[HSE06] Cs2PbCl2At2 (I4/mmm): computed min. direct gap = 3.059 eV, hole conductivity effective mass (directional harmonic mean) = 0.771 m0
[rVV10] CH5NO2 (Pc), at 4 GPa: atomic volume = 7.4 Å3/atom